Within rev-vdW-DF2//r²SCAN+rVV10, the reaction AlCl* + F* + SiCl4(g) → AlCl2* + SiFCl3(g) at a top Al atom (originally bonded to 5 F) on α-phase AlF3(11-20) (surface unit cell of 1.39 nm²) (remark: not checked against measurements; a state may be metastable) is found to have an energy of reaction for ligand uptake of 0.29 eV.

Within HSE06-D3(BJ)//r²SCAN+rVV10, the reaction Hf(C2H5)3* + Cl* + C2H6(g) → Hf(C2H5)4* + HCl(g) at a top Hf atom (originally bonded to 4 O and 3 Cl) on chlorinated m-HfO2(-111), Cl areal density 9.2 × 10¹⁴ cm⁻² (surface unit cell of 1.31 nm²) (remark: not checked against measurements; includes the strain of a crowded layer; may include a rearrangement of the surface) is found to have an energy of reaction for ligand uptake of 2.61 eV.

The reaction AlBr* + F* + HBr(g) → AlBr2* + HF(g) at a top Al atom (originally bonded to 2 O and 2 F) on amorphous Al2O3 with 7.2×10¹⁴ F atoms/cm² (surface unit cell of 1.11 nm²) was studied in rev-vdW-DF2//r²SCAN+rVV10 (remark: not checked against measurements; a state may be metastable; one patch of a glass that a learned potential made; the surface is metastable, as it has a lower form), where its energy of reaction for ligand uptake equals 0.34 eV.

The reaction ZrI* + F* + HI(g) → ZrI2* + HF(g) at a top Zr atom (originally bonded to 6 F) on β-ZrF4(100) (1.54 nm² cell) was studied in HSE06-D3(BJ)//r²SCAN+rVV10 (remark: not checked against measurements), where its energy of reaction for ligand uptake equals 0.24 eV.

The reaction Zr(hfac)* + F* + Hhfac(g) → Zr(hfac)2* + HF(g) at a top Zr atom (originally bonded to already come out onto the surface, 6.4 Å from its site, and has 6 F) on fluorinated (-111) surface of monoclinic ZrO2 with 18.0 F atoms per nm² (rebuilt surface geometry, in-plane cell area 1.33 nm²) was studied in ωB97M-V//r²SCAN+rVV10 (remark: not checked against measurements; crowded by its periodic images; the surface has many rebuilt forms, and lower ones may exist; the surface is metastable, as it has a lower form), where its energy of reaction for ligand uptake equals -0.63 eV.

The reaction Ga* + F* + SiI4(g) → GaI* + SiFI3(g) at a top Ga atom (originally bonded to 3 F and 2 O) on F-terminated β-Ga2O3(010) (11.6 F/nm²) (surface unit cell of 1.37 nm²) was studied in HSE06-D3(BJ)//r²SCAN+rVV10 (remark: not checked against measurements; the surface is metastable, as it has a lower form), where its energy of reaction for ligand uptake equals -1.38 eV.

Within RPBE//r²SCAN+rVV10, the reaction Hf(NMe2)* + F* + HNMe2(g) → Hf(NMe2)2* + HF(g) at a top Hf atom (originally bonded to 6 F) on amorphous HfF4 (1.39 nm² cell) (remark: not checked against measurements; one site of one small amorphous model) is found to have an energy of reaction for ligand uptake of 1.74 eV.

The reaction Zr* + NH3(g) → Zr(NH3)* at a top Zr atom (originally bonded to 6 F) on beta-ZrF4 (-111) (surface unit cell of 1.80 nm²) was studied in HSE06-D3(BJ)//r²SCAN+rVV10 (remark: not checked against measurements; a state may be metastable), where its energy of reaction for ligand uptake equals -1.17 eV.